Computed values

Mo<sub>2</sub>BGe [P6<sub>3</sub>/mmc] was studied in PET-OMat-S (machine-learned potential), where its VRH shear modulus G equals 97.21 GPa, its VRH Young's modulus equals 251.2 GPa, its C<sub>11</sub> equals 286.9 GPa, its C<sub>12</sub> equals 132.1 GPa, its C<sub>13</sub> equals 167.0 GPa and its C<sub>33</sub> equals 315.6 GPa. Within rVV10, MnPtS4 [P-1] is found to have a VRH shear modulus G of 26.15 GPa, a VRH Young's modulus of 65.47 GPa, a Γ-point frequency of the computational cell's topmost phonon branch of 329.5 cm-1, a largest local magnetic moment (spin contribution) of 2.791 Bohr magnetons and a Poisson's ratio (Voigt–Reuss–Hill average) of 0.252. beta-PtO<sub>2</sub> [Pnnm] was studied in r2SCAN, where its VRH shear modulus G equals 96.57 GPa, its VRH Young's modulus equals 254.8 GPa, its Poisson's ratio (Voigt–Reuss–Hill average) equals 0.319, its polycrystalline longitudinal sound velocity equals 5.588 km/s, its transverse elastic wave velocity in the polycrystal equals 2.880 km/s and its Debye characteristic temperature from elastic data equals 434.4 K. NaAlPoTe [Ima2] was studied in PET-MAD-S 1.6 (machine-learned potential), where its VRH shear modulus G equals 8.91 GPa, its VRH Young's modulus equals 23.66 GPa, its Γ-point frequency of the computational cell's topmost phonon branch equals 338.8 cm-1, its mixing enthalpy with respect to I4/mcm NaAlPo<sub>2</sub> and I4/mcm NaAlTe<sub>2</sub> equals 7.252 meV per atom, its Poisson's ratio (Voigt–Reuss–Hill average) equals 0.327 and its polycrystalline longitudinal sound velocity equals 2.576 km/s. Sr<sub>2</sub>SiO<sub>4</sub> [I4/mmm] was studied in MACE-MPA-0 (machine-learned potential), where its VRH shear modulus G equals 82.58 GPa, its VRH Young's modulus equals 204.2 GPa, its C<sub>11</sub> equals 207.6 GPa, its C<sub>12</sub> equals 86.85 GPa, its C<sub>13</sub> equals 88.02 GPa and its C<sub>33</sub> equals 221.5 GPa. KBeN [Cmce] was studied in PBEsol, where its VRH shear modulus G equals 46.16 GPa, its VRH Young's modulus equals 108.2 GPa, its Poisson's ratio (Voigt–Reuss–Hill average) equals 0.172, its polycrystalline longitudinal sound velocity equals 6.766 km/s and its transverse elastic wave velocity in the polycrystal equals 4.258 km/s. In<sub>4</sub>NP<sub>2</sub>As [Cm] was studied in MACE-MPA-0 (machine-learned potential), where its VRH shear modulus G equals 27.23 GPa, its VRH Young's modulus equals 72.35 GPa, its Poisson's ratio (Voigt–Reuss–Hill average) equals 0.329, its empirically estimated Vickers hardness equals 4.111 GPa, its polycrystalline longitudinal sound velocity equals 4.491 km/s and its transverse elastic wave velocity in the polycrystal equals 2.269 km/s. Al2 Lu1 O6 Y1 [R$\bar{3}$] was studied in SevenNet-l3i5 (machine-learned potential), where its VRH shear modulus G equals 71.75 GPa, its VRH Young's modulus equals 184.3 GPa, its C<sub>11</sub> equals 279.8 GPa, its C<sub>12</sub> equals 111.2 GPa, its C<sub>13</sub> equals 69.87 GPa and its C<sub>33</sub> equals 235.2 GPa.